Calculated properties

AlGaO3 [R3c, no. 161], +3.6% biaxial strain in the (0001) plane
functional: DFT-LDA
volume: 9.3 Å³ per atom

stannic sulfide [Fd-3m, no. 227]
functional: DFT (r2SCAN)
computed band gap: 1.53 eV
measured: SnS2 (P-3m1): band gap 2.21 eV (single crystal, grown by chemical vapor transport)

1T-NiTe2 [P-3m1]
functional: PBE+D3(BJ)
lowest optical phonon at the zone centre (negative if imaginary): 83.47 cm⁻¹

Au10CdSn [C2, no. 5], -0.75% biaxial strain in the (001) plane
functional: DFT (PBEsol)
longest distance from Cd to its first shell of neighbours: 2.937 Å
strain normal to the (001) plane: 1.083 %

PbSi2CGe2 [P3m1, no. 156]
functional: DFT (PBE)
density: 5.424 g/cm³
mean distance to the nearest neighbour: 2.259 Å
lattice constant a: 3.648 Å
lattice constant c: 22.35 Å
mean distance from the Pb site to its first shell of neighbours: 2.281 Å

MoSeTe [R3m, no. 160], -1.2% biaxial strain in the (0001) plane
functional: PBE+D3(BJ)
strain normal to the (0001) plane: 0.775 %

WMo2 [Fmmm, no. 69], -2% biaxial strain in the (100) plane
functional: EAM (force field)
volume: 15.4 Å³ per atom

ScSi2NbO8 [I-4m2, no. 119]
functional: DFT (PBEsol)
density: 4.295 g/cm³
mean distance to the nearest neighbour: 1.704 Å
lattice constant a: 6.488 Å
lattice constant c: 5.916 Å
mean distance from the Sc site to its 8 nearest neighbours: 2.189 Å